Calculations on In₅N₄Sb (R3m) with DFT-HSE06 yield a volume of 18 Å³/atom.
With PET-OMat-S+D3(BJ) (machine-learned potential), we obtain for BaAlGaSe₄ (Ama2) (-1.5% uniaxial deformation along [001]) an energy relative to the unstrained cell of 1.331 meV/atom and a uniaxial stress, positive in tension of -0.997 GPa.
Calculations on Ta₂PdSi₂ (Immm) with DFT (LDA) yield a density of states within about 0.2 eV of the Fermi level of 0.292 states/eV per atom.
With DFT-r2SCAN, we obtain for Al4As3Bi (Amm2) a theoretical smallest direct gap of 0.651 eV.
With SevenNet-0 (machine-learned potential), we obtain for FeCo2NiN (P4/mmm) (on the lattice of FeCo2PdN) (remark: without LO-TO splitting) a highest zone-center phonon frequency of 491 cm-1.
Calculations on Ti2Pd2GeSi (R3m) (+2.4% biaxial strain in the (0001) plane, other dimensions held) with DFT-r2SCAN (remark: doubtful) yield a mean electronic relative permittivity of 20.41 and a long-wavelength refractive index (mean over directions) of 4.518.
With DFT-r2SCAN, we obtain for AlBP2 (P-4m2) a volume of 16 Å³/atom.
Calculations on SrSbBiO6 (P312) with AM05 yield a formation energy of -1.6 eV/atom.
Calculations on RbBa₂O₆At (R3̄) with BEEF-vdW yield a lowest optical phonon at the zone centre (negative if imaginary) of 66.21 cm⁻¹.
With PBEsol+D4+SOC, we obtain for Ga4PAsSb2 (Pmm2) a shear modulus (Hill average) of 37.21 GPa, a Young's modulus (Hill average) of 93.82 GPa, a Poisson's ratio (Hill average) of 0.261, a Vickers hardness (empirical estimate) of 5.619 GPa, a longitudinal speed of sound in a polycrystal of 4.617 km/s and a transverse speed of sound in a polycrystal of 2.627 km/s.
With vdW-DF-cx, we obtain for Co₃PtN (Pm3̄m) a density of states within about 0.2 eV of the Fermi level of 1.096 states/eV per atom, a spin polarisation near the Fermi level of -64.72 % and a largest spin moment on one atom of 1.499 μB.
With DFT-PBEsol, we obtain for TiCo₃Zn₂ (P4/mmm) (remark: without LO-TO splitting) a highest zone-center phonon frequency of 307 cm-1.
With r2SCAN+rVV10, we obtain for ordered GaGeTe₀.₅S₀.₅ (P2/m) a bulk modulus of 35 GPa.
With DFT-PBEsol, we obtain for Ni₄Ag₄Ge (I4/mmm) a lowest optical phonon at the zone centre (negative if imaginary) of 67.28 cm⁻¹.
Calculations on ordered Rb₀.₅K₀.₅TlIn₂Te₂ (C2/m) with DFT-PBEsol yield a density of 6.358 g/cm³, a mean distance to the nearest neighbour of 3.264 Å, a lattice constant a of 17.48 Å, a lattice constant b of 5.534 Å, a lattice constant c of 9.747 Å and a β of the conventional cell of 123.6 °.
Calculations on LaY2O4I (P4/mmm) with DFT-PBEsol yield a theoretical band gap of 1.9 eV.
Calculations on Mo₃Co (Pm3̄n) with PBEsol+SOC yield a density of states within about 0.4 eV of the Fermi level of 1.146 states/eV per atom, a largest spin moment on one atom of 1.010 μB and a largest orbital moment on one atom, in size of 0.080 μB.
With DFT-PBEsol, we obtain for Mg2PbZnSe4 (I-42m) a hole mass (harmonic mean over directions) of 0.726 m_e, a shear modulus (Hill average) of 7.07 GPa, a Young's modulus (Hill average) of 20.16 GPa, an elastic constant C11 of 63.57 GPa and an elastic constant C12 of 42.56 GPa.
With DFT-HSE06, we obtain for Mg₂Ru₂O₈ClF (Cm) (remark: doubtful: it relaxed to a cell whose proportions differ from the given one's by over 8%) a largest spin moment on one atom of 0.433 μB and an energy of mixing from MgRuO4F and MgRuO4Cl in the C2/m structure of 5.147 meV/atom.
With DFT-PBEsol, we obtain for ordered Ba₀.₅Ca₀.₅Mo₂O₄ (Amm2) (+3.6% axial strain along [001] at fixed cross-section) a density of states within about 0.4 eV of the Fermi level of 0.326 states/eV per atom, an energy relative to the unstrained cell of 15.43 meV/atom and a uniaxial stress, positive in tension of 11.59 GPa.
Calculations on ErCu₄Zn (F4̄3m) with DFT-r2SCAN (remark: doubtful: the run may have ended in a false, metastable or unconverged electronic or spin state) yield a formation energy of -0.2 eV/atom.
Calculations on RbBiSeTe (R3m) with DFT-r2SCAN (remark: without LO-TO splitting) yield a highest zone-center phonon frequency of 143 cm-1.
Calculations on Hf₃ZrC (Pm3̄m) with DFT-PBEsol (remark: without LO-TO splitting) yield a highest zone-center phonon frequency of 512 cm-1.
Calculations on Hf₂Ti₃VIn₂C₂ (Fmmm) with vdW-DF2 yield a density of states within about 0.4 eV of the Fermi level of 0.863 states/eV per atom.
With DFT-r2SCAN, we obtain for Zr3Ti3Sn2P (P-62m) (remark: doubtful) a phonon-limited resistivity at 300 K of 54 μΩ cm.
With DFT-r2SCAN, we obtain for Li4CdN2 (R-3m) a hole mass (harmonic mean over directions) of 1.211 m_e.
Calculations on Ca₂AsI (R3̄m) with DFT-PBEsol yield a bulk modulus of 34 GPa.
Calculations on Hf₂CrN (P6₃/mmc) with DFT-HSE06 (remark: not the ground state; doubtful) yield a lowest optical phonon at the zone centre (negative if imaginary) of 30.90 cm⁻¹.
With DFT-r2SCAN, we obtain for V₂AgCu (P4mm) a resistivity from phonons at 300 K (in the basal plane) of 54.75 μΩ cm, a resistivity from phonons at 300 K (along c) of 85.60 μΩ cm, an electron-phonon coupling constant λ of 1.182 and an electrons' mean free path at 300 K of 1.726 nm.
With DFT-HSE06, we obtain for thallous iodate (TlIO₃) (R3m) a theoretical smallest direct gap of 4.065 eV.
Calculations on Cs₆OTe₂ (P3̄m1) with DFT (LDA) yield a theoretical band gap of 1.5 eV.
With DFT-PBEsol, we obtain for TiGeO₄ (I4̄m2) ((001) plane strained biaxially by +2.4%) a volume of 11 Å³/atom.